Computed values

[r2SCAN] Cs2PuBr3Cl3 in P1, triclinic: largest spin moment on one atom = 4.387 μB
[B3PW91] hafnium silicate in I41/amd, tetragonal, +0.5% axial strain in the [001] direction: calculated band gap = 7.4 eV; vs experiment: unstrained HfSiO4 (amorphous): band gap 6.0 eV
[PBE0] SnPb2O4 in P1, triclinic, biaxially strained by +4.5% in the (001) plane, cell otherwise fixed: calculated smallest direct gap = 3.400 eV
[HSEsol] RbI in P63/mmc: calculated band gap = 4.7 eV; vs experiment: RbI (rocksalt, Fm-3m): band gap 6.1 eV
[r2SCAN] copper monosulfide in P63mc, hexagonal, -2.4% biaxial strain parallel to (0001): lattice constant a = 3.548 Å, lattice constant c = 24.74 Å, density = 4.709 g/cm³, mean distance to the nearest neighbour = 2.223 Å, shortest distance from S to its first shell of neighbours = 2.219 Å, longest distance from S to its first shell of neighbours = 2.231 Å; vs experiment: unstrained CuS (hexagonal, P63/mmc): density 4.6 g/cm³ (298 K)
[PET-OMat-S (machine-learned potential)] MgZn3Se4 in P-43m, cubic: shear modulus (Hill average) = 24.08 GPa, Young's modulus (Hill average) = 62.72 GPa, highest zone-centre vibration of the computed cell = 287.1 cm⁻¹, energy of mixing from ZnSe and MgSe in the F-43m structure = 9.421 meV/atom, Poisson's ratio (Hill average) = 0.302, longitudinal speed of sound in a polycrystal = 4.321 km/s
[HSE06] In2Ga2AlAs5 in R3m: calculated smallest direct gap = 0.734 eV
[r2SCAN] WNb2Si2 in P4/mbm, tetragonal: energy of formation = -0.5 eV/atom
[PET-OMat-S (machine-learned potential)] Al2B4N3P3 in C222, orthorhombic: bulk modulus = 176 GPa
[PBEsol] CuAgGe2N2O2 in Pm, monoclinic: static permittivity = 9
[rVV10] Zr4Se3S5 in Cm, monoclinic, with the lattice vectors of Nb4Se3S5: lowest optical phonon at the zone centre (negative if imaginary) = 38.50 cm⁻¹
[PBEsol] LuTaS4 in C2/c, monoclinic (remark: without LO-TO splitting): top optical phonon = 434 cm-1
[HSE06] Ca2InO3Cl in P4/nmm, tetragonal: calculated smallest direct gap = 4.777 eV
[HSE06] FeRhAl2 in P4/mmm (remark: without LO-TO splitting): top optical phonon = 407 cm-1
[GFN1-xTB (tight binding)] Ge5Si in I-4m2, tetragonal, +0.8% biaxial strain parallel to (001): volume = 24 Å³/atom
[HSE06] Nb2Zn in I4/mcm, tetragonal: calculated band gap = 0.0 eV
[SOGGA] BaCoIn3 in Pm-3m, cubic: shear modulus (Hill average) = 37.58 GPa, Young's modulus (Hill average) = 94.70 GPa, elastic constant C11 = 158.6 GPa, elastic constant C12 = 19.31 GPa, elastic constant C44 = 24.22 GPa, Poisson's ratio (Hill average) = 0.260
[r2SCAN+rVV10] aluminum selenide in Cc, monoclinic, -1% biaxial strain parallel to (001): energy relative to the unstrained cell = 1.270 meV/atom, mean in-plane stress, positive in tension = -0.851 GPa
[rVV10] ScHBr2 in P63/mmc, on the lattice of LuHBr2: mean distance to the nearest neighbour = 2.506 Å, mean distance from the Sc site to its 3 nearest neighbours = 2.170 Å
[HISS] ZrRh2Ga in I4/mmm, tetragonal: density of states within about 0.2 eV of the Fermi level = 0.196 states/eV per atom, mean Fermi velocity = 9.006 10⁵ m/s
[TASK] MgHfSiO5 in Cc (remark: doubtful): hole mass (harmonic mean over directions) = 4.384 m_e
[r2SCAN] Mg3Hf4Zr2 in P-1, triclinic, at p = 4 GPa: volume = 22 Å³/atom
[BLYP] Ti2Cu2C in R-3m, rhombohedral: density of states within about 0.2 eV of the Fermi level = 0.613 states/eV per atom
[HSE06] BaRh2In in R-3m, rhombohedral (remark: without LO-TO splitting): top optical phonon = 206 cm-1
[PBEsol] Na2PtS2 in Cmc21, orthorhombic: energy of formation = -0.9 eV/atom
[PBEsol] cobalt diarsenide in P21/c, monoclinic, -0.5% axial strain in the [010] direction (remark: without LO-TO splitting): top optical phonon = 334 cm-1
[HSE06] BaAuO2 in P63/mmc, hexagonal, strained +2.25% in shear between [0001] and [11-20] (remark: doubtful: the run may have ended in a false, metastable or unconverged electronic or spin state): lowest optical phonon at the zone centre (negative if imaginary) = -552.4 cm⁻¹
[PET-MAD-S 1.6 (machine-learned potential)] Na2CdThTe4 in P2/m, monoclinic: energy of formation = -1.1 eV/atom
[PET-OMat-S (machine-learned potential)] Ca2Cu2In in Immm, orthorhombic (remark: without LO-TO splitting): top optical phonon = 179 cm-1
[PET-MAD-S 1.6 (machine-learned potential)] In3Al2P4Bi in R3m, rhombohedral: lowest optical phonon at the zone centre (negative if imaginary) = 33.44 cm⁻¹
[PBEsol] LiCuGa2SeS3 in Cm, monoclinic (remark: doubtful): static permittivity = 10
[r2SCAN] Ta2WRu in F-43m, cubic: elastic constant C44 = 98.07 GPa, Poisson's ratio (Hill average) = 0.314, longitudinal speed of sound in a polycrystal = 4.989 km/s, transverse speed of sound in a polycrystal = 2.598 km/s, elastic Debye temperature = 342.0 K